Calculated properties

Task: estimate the r²SCAN result for Ba2In6Ga3 [P-62m].
Answer: ⟨q_Bader⟩(Ba) 1.21 e, ⟨q_Bader⟩(In) -0.17 e and ⟨q_Bader⟩(Ga) -0.46 e

Q: What does r²SCAN give for Pd3BiSe [Imma]?
A: The ⟨q_Bader⟩(Pd) is -0.12 e, the ⟨q_Bader⟩(Bi) is 0.65 e and the ⟨q_Bader⟩(Se) is -0.30 e.

Task: estimate the r²SCAN result for TaV3Ga2 [C2/m].
Answer: ⟨q_Bader⟩(Ta) 0.35 e, ⟨q_Bader⟩(V) 0.40 e and ⟨q_Bader⟩(Ga) -0.77 e

Q: What does r²SCAN+rVV10 give for Y4Sb3Te [Pm-3m]?
A: The ⟨q_Bader⟩(Y) is 1.72 e, the ⟨q_Bader⟩(Sb) is -1.80 e and the ⟨q_Bader⟩(Te) is -1.49 e.